Computed values

Formula & Case & Theory & Remark & Result \\
\hline
WC-prototype TaN as a perfect lattice & pulled normal to (0001) at 0 K with the lateral lattice held and no shear, in its smallest cell, which allows no slip, tension positive & r2SCAN & - & tensile stress at 0% strain -0.1 GPa; tensile stress at 3% strain 23.4 GPa; tensile stress at 6% strain 43.1 GPa; tensile stress at 9% strain 59.6 GPa; tensile stress at 12% strain 73.5 GPa; tensile stress at 15% strain 85.0 GPa \\
interstitial O at the (11-21)[1-100] symmetric tilt grain boundary in hcp Ti & one O atom per 0.25 nm² of boundary, pulled along its normal at 0 K with the lateral lattice held, 36-site bicrystal 5.1 Å across at its narrowest with boundaries 13 Å apart, strain counted from the clean bicrystal's length, tension positive & RPBE & a lower structure of the boundary may exist; the cell's two boundaries interact; the boundary hardly binds this guest, so it's unlikely to reach this coverage & tensile stress at 0% strain -1.1 GPa; tensile stress at 3% strain 3.7 GPa; tensile stress at 6% strain 7.5 GPa; tensile stress at 9% strain 10.1 GPa; tensile stress at 12% strain 12.4 GPa; tensile stress at 15% strain 13.9 GPa \\
fcc Cu bicrystal with substitutional Ge at its Σ5 (310)[001] symmetric tilt boundary & one Ge atom per 0.20 nm² of boundary, pulled along its normal at 0 K with the lateral lattice held, 40-site bicrystal 3.6 Å across at its narrowest with boundaries 12 Å apart, strain counted from the clean bicrystal's length, tension positive & r2SCAN & not fully relaxed & tensile stress at 14.25% strain 9.4 GPa; tensile stress at 15% strain 9.1 GPa; tensile stress at 18% strain 9.0 GPa; tensile stress at 21% strain 9.4 GPa \\
substitutional K at the Σ7 (321)[-111] symmetric tilt grain boundary in fcc Au & one K atom per 0.32 nm² of boundary, pulled along its normal at 0 K with the lateral lattice held, 44-site bicrystal 5.1 Å across at its narrowest with boundaries 12 Å apart, strain counted from the clean bicrystal's length, tension positive & r2SCAN & - & tensile stress at 0% strain -4.1 GPa; tensile stress at 3% strain 0.4 GPa; tensile stress at 6% strain 1.3 GPa; tensile stress at 9% strain 1.7 GPa; tensile stress at 12% strain 3.8 GPa; tensile stress at 15% strain 5.7 GPa \\
perfect crystal of L12 Al3Sc & pulled normal to (111) at 0 K with the lateral lattice held and no shear, in its smallest cell, which allows no slip, tension positive & PBEsol & - & tensile stress at 30% strain 15.6 GPa \\
perfect crystal of hcp Ru & pulled normal to (10-11) at 0 K with the lateral lattice held and no shear, in its smallest cell, which allows no slip, tension positive & RPBE & - & tensile stress at 0% strain -0.1 GPa; tensile stress at 3% strain 14.3 GPa; tensile stress at 6% strain 25.0 GPa; tensile stress at 9% strain 32.6 GPa; tensile stress at 12% strain 37.7 GPa; tensile stress at 15% strain 40.6 GPa \\
perfect crystal of C11b MoSi2 & pulled normal to (112) at 0 K with the lateral lattice held and no shear, in its smallest cell, which allows no slip, tension positive & RPBE & - & tensile stress at 15.75% strain 32.6 GPa; tensile stress at 16.5% strain 32.5 GPa; tensile stress at 18% strain 31.8 GPa; tensile stress at 21% strain 28.7 GPa; tensile stress at 24% strain 25.7 GPa \\
interstitial B at the Σ5 (210)[001] symmetric tilt grain boundary in CsCl-type NiAl & one B atom per 0.37 nm² of boundary, pulled along its normal at 0 K with the lateral lattice held, 88-site bicrystal 5.7 Å across at its narrowest with boundaries 14 Å apart, strain counted from the clean bicrystal's length, tension positive & PBEsol & - & tensile stress at 0% strain -1.9 GPa; tensile stress at 3% strain 5.0 GPa; tensile stress at 6% strain 10.2 GPa; tensile stress at 9% strain 14.8 GPa; tensile stress at 12% strain 18.5 GPa; tensile stress at 15% strain 20.2 GPa \\